VPt3 (Fmmm) by TM → magnetic moment 0.17 μB per atom; vs experiment: VPt3 (Cu3Au type, Pm-3m): saturation moment per atom 0.0253 μB (atomically ordered)
GaAl2N3 (Immm), +0.75% biaxial strain in the (010) plane by DFT (r2SCAN) → volume 8.7 Å³ per atom
Sr4N2HI (R-3m) by PBE0+SOC → lowest optical phonon at the zone centre (negative if imaginary) 40.16 cm⁻¹
AgInTe2 (I-42m), +0.5% biaxial strain in the (110) plane by GW (G0W0@r2SCAN) → calculated smallest direct gap 1.866 eV; vs experiment: unstrained AgInTe2 (I-42d): smallest direct gap 1.12 eV (300 K, absorption)